Computed values

crystal & space group & system & theory & remark & A_iso(⁶⁹Ga) [MHz] & axial hyperfine coupling constant b of ⁶⁹Ga (with A∥ = a + 2b) [MHz] \\
\hline
wurtzite gallium nitride & - & pair made of Sn substituting for Ga and a N vacancy defect, charge +1, spin 1/2, about C1 symmetry, nucleus: Ga with 4 N at 1.93 to 1.95 Å, 3.13 Å from the atom with the most spin & r2SCAN on HSE06 geometries & the isotropic part lacks core polarization; in a test radical the isotropic part was over 25% off the all-electron value & 58.0 & 2.77 \\
beta-gallium(III) oxide & C2/m & pair made of Be substituting for Ga and Zr substituting for Ga, charge +1, spin 1/2, on the Ga site with 4 O at a mean 1.84 Å and the Ga site with 6 O at a mean 2.00 Å, about C1 symmetry, nucleus: Ga with 6 O at 1.92 to 2.11 Å, 2.11 Å from the atom with the most spin & r2SCAN on HSE06 geometries & the isotropic part lacks core polarization; in a test radical the isotropic part was over 25% off the all-electron value & -46.9 & -1.12 \\
α-Al2O3 & R-3c & Ga on Al's site next to Zn on Al's site, charge +1, spin 1, about C1 symmetry, nucleus: Ga with 6 O at 1.88 to 2.08 Å, part of the defect, 4.92 Å from the atom with the most spin & DD-PBE0 on HSE06 geometries & HSE06, which gave the structure, may spread the hole too far; the isotropic part lacks core polarization & -15.1 & 0.55 \\
zinc-blende gallium arsenide & F-43m & pair made of Se substituting for As and a Ga vacancy defect, charge -1, spin 1/2, about Cs symmetry, nucleus: Ga with 4 As at 2.46 to 2.50 Å, 2.47 Å from the atom with the most spin, mean of 2 alike & PBEsol on HSE06 geometries & probably depends on the cell's size; the isotropic part lacks core polarization & 33.8 & 8.04 \\